A surface Co atom (bonded to 7 Si, and to Si of the adsorbate; 0.4 Å below the adsorbate-free surface's top heavy atom) beside reacted Si2Cl6 (split into Cl5Si2 (on Co) and Cl (on Co and Si)) on bare CoSi2(111), ending in a Si-Co-Si trilayer (coverage 0.91 per nm²) was studied in r2SCAN ΔSCF on r2SCAN+rVV10 geometries (remark: its lab check passed, but had no case like this; other products may be lower), where its ΔEB(Co 2p3/2) relative to the substrate line equals 0.15 eV, its Co 2p3/2 initial-state shift vs. the substrate line equals 0.27 eV and its final-state (screening) contribution to the Co 2p3/2 binding energy shift from the substrate line equals -0.12 eV.
Within r2SCAN+rVV10, Y-substituted polar orthorhombic Hf0.5Zr0.5O2 with Y on 12.5% of cation sites and 3.12% of the O sites vacant to compensate it ((111)-oriented film at +2% biaxial strain, single Hf14Zr14Y4O62 special quasirandom structure) (remark: the polar phase is strongly distorted) is found to have an average Born effective charge of Y of 3.95 e, an average Born effective charge of Hf of 5.17 e, an average Born effective charge of Zr of 5.26 e and an average Born effective charge of O of -2.61 e.
Within rev-vdW-DF2, the Si-terminated NiSi2(111) surface with one Si atom at 3.0 Å depth replaced by Ta (remark: this method missed its lab check on pure metals) is found to have a Ta_Si defect formation energy with chemical potentials from solid Ta and solid Si of 0.55 eV and an energy of segregation from the corresponding site 4.6 Å deep to this site (negative if favorable) of -0.23 eV.
Within DFT-HSE06, orthorhombic B3CoMo3 (space group Cmcm, orthorhombic) (r²SCAN geometry, a < b < c setting) is found to have a ρλ along the a axis at constant λ of 15.2 ×10⁻¹⁶ Ω m², a ρ₀λ product along b (constant mean free path approximation) of 25.3 ×10⁻¹⁶ Ω m², a product of bulk resistivity and electron mean free path for current along c, with constant mean free path of 14.4 ×10⁻¹⁶ Ω m² and a product of bulk resistivity and electron mean free path ρ0λ (constant λ, conductivity averaged over directions) of 17.2 ×10⁻¹⁶ Ω m².